First-principles data

Within harmonic transition-state theory on RPBE//rev-vdW-DF2, the reaction Zn(C2H5)(acac)* → Zn(acac)* + C2H5* on Cu(111) (acac: acetylacetonate) is found to have a 300 °C reverse rate constant per site at unit coverages, log10(k/s⁻¹) of 10.6 and a common logarithm of the reaction probability per molecule striking the surface from the gas at 300 °C of -10.3.
Within harmonic transition-state theory on RPBE//rev-vdW-DF2, splitting of chemisorbed CH₂NCH into adsorbed CH₂NC and a hydrogen adatom on Si-terminated NiSi₂(111) is found to have a 300 °C reverse rate constant per site at unit coverages, log10(k/s⁻¹) of 6.0.
the dissociation step *SiCl₃CH₃ → *CH₃ + *SiCl₃ on the (111) facet of NiSi terminated by both Ni and Si was studied in harmonic transition-state theory on RPBE//rev-vdW-DF2 (remark: only an estimate, as no saddle converged), where its 300 °C reverse rate constant per site at unit coverages, log10(k/s⁻¹) equals -10.0 and its common logarithm of the reaction probability per molecule striking the surface from the gas at 300 °C equals -20.4.
RuO(CH₂CHCHCH₂)* dissociation to Ru(CH₂CHCHCH₂)* + O* at the (101̄5) surface of ruthenium was studied in harmonic transition-state theory on rev-vdW-DF2 (remark: this method missed its lab check on barriers), where its 300 °C reverse rate constant per site at unit coverages, log10(k/s⁻¹) equals 6.0.
Within harmonic transition-state theory on RPBE//rev-vdW-DF2, Mo(C₂H₅)Cl₄* dissociation to Mo(C₂H₄)Cl₄* + H* at the (110) surface of molybdenum (remark: only an estimate, as no saddle converged; a reactant or product has no intact minimum) is found to have a 300 °C reverse rate constant per site at unit coverages, log10(k/s⁻¹) of 3.1.
Within harmonic transition-state theory on optB88-vdW//rev-vdW-DF2, the formation of Cl* and H* from HCl* on Si-terminated tetragonal MoSi₂(112) precovered with 9.7 × 10¹⁴ N atoms/cm² (1.24 nm² surface supercell) (remark: the same calculation in rev-vdW-DF2 missed its lab check on clean surfaces' barriers; the surface itself rearranges; the layer rearranges into a lower form than its reference; the layer has a lower arrangement that the search missed; the barrier may be too high, as the path starts above the reactants' lowest state; may include a further rebuilding of the surface) is found to have a 300 °C reverse rate constant per site at unit coverages, log10(k/s⁻¹) of -10.0.
Within harmonic transition-state theory on RPBE//rev-vdW-DF2, CH₂NH* → CH₂N* + H* on C49 TiSi₂(021) (Si-terminated, a < c < b setting) is found to have a 300 °C reverse rate constant per site at unit coverages, log10(k/s⁻¹) of 3.3 and a common logarithm of the reaction probability per molecule striking the surface from the gas at 300 °C of -3.2.
CH₃CH* dissociation to CH₃C* + H* at the (110) surface of tungsten was studied in harmonic transition-state theory on r²SCAN+rVV10//rev-vdW-DF2 (remark: the same calculation in rev-vdW-DF2 missed its lab check on barriers), where its 300 °C reverse rate constant per site at unit coverages, log10(k/s⁻¹) equals 2.1.
Within harmonic transition-state theory on r²SCAN+rVV10//rev-vdW-DF2, the transfer of one nitrogen atom from adsorbed MoNI₂ to the Mo/N-terminated β-Mo₂N(001) surface to leave adsorbed MoI₂ (remark: the same calculation in rev-vdW-DF2 missed its lab check on barriers; the program warned about an electronic state; only an estimate, as no saddle converged) is found to have a 300 °C reverse rate constant per site at unit coverages, log10(k/s⁻¹) of 2.7.
the splitting of surface-bound Si₂H₆ into 2 surface-bound SiH₃ fragments on silicon-terminated Mo₅Si₃(110) was studied in harmonic transition-state theory on RPBE//rev-vdW-DF2 (remark: it probably has a faster way to split; a reactant or product has no intact minimum), where its 300 °C reverse rate constant per site at unit coverages, log10(k/s⁻¹) equals -3.4.
AlH(CH₃)₂F* + IrF₅* -> Al(CH₃)₂F* + IrHF₅* on Al/Ir-terminated IrAl (110) was studied in harmonic transition-state theory on r²SCAN+rVV10//rev-vdW-DF2 (remark: the same calculation in rev-vdW-DF2 missed its lab check on barriers; a lower minimum than the products' lies just after the saddle; only an estimate, as no saddle converged), where its 300 °C reverse rate constant per site at unit coverages, log10(k/s⁻¹) equals 13.1.
Within harmonic transition-state theory on optB88-vdW//rev-vdW-DF2, the reaction Co(tmeda)Cl2* + AlI2* → Co(tmeda)Cl* + AlClI2* on Al/Co-terminated CoAl(110) (tmeda: tetramethylethylenediamine) (remark: the same calculation in rev-vdW-DF2 missed its lab check on barriers; an adsorbate has partly split; the barrier may be far too high, as the path may not begin at the reactant's lowest pose; further bonds break past the saddle) is found to have a 300 °C reverse rate constant per site at unit coverages, log10(k/s⁻¹) of -4.4.
Within harmonic transition-state theory on r²SCAN+rVV10//rev-vdW-DF2, the reaction Ta(CH₃)₃Cl₂* + AlH₂* → Ta(CH₃)₃Cl* + AlH₂Cl* on the Al-terminated Al₃Ta(110) surface (remark: the same calculation in rev-vdW-DF2 missed its lab check on barriers; the path may rise further; only an estimate, as no saddle converged) is found to have a 300 °C reverse rate constant per site at unit coverages, log10(k/s⁻¹) of -9.1.
Within harmonic transition-state theory on optB88-vdW//rev-vdW-DF2, the reaction cyclo[C(CH3)(NCH3)N(CH3)SiH]* → cyclo[C(CH3)(NCH3)N(CH3)Si]* + H* on Ir(111) (remark: the same calculation in rev-vdW-DF2 missed its lab check on barriers) is found to have a 300 °C reverse rate constant per site at unit coverages, log10(k/s⁻¹) of 3.6.
splitting of chemisorbed CH₃O into adsorbed CH₃ and an oxygen adatom on Si-terminated TaSi₂(101̄2) was studied in harmonic transition-state theory on RPBE//rev-vdW-DF2 (remark: the surface itself rearranges; a structure isn't fully relaxed), where its 300 °C reverse rate constant per site at unit coverages, log10(k/s⁻¹) equals -7.4.
Within harmonic transition-state theory on optB88-vdW//rev-vdW-DF2, the reaction Cu(Cp)* + H* → Cu* + CpH* on Al-terminated θ-CuAl2(001) (remark: the same calculation in rev-vdW-DF2 missed its lab check on barriers; the surface itself rearranges; the saddle is only one stage's, and another may be higher; DFT didn't follow the whole path) is found to have a 300 °C reverse rate constant per site at unit coverages, log10(k/s⁻¹) of 4.1.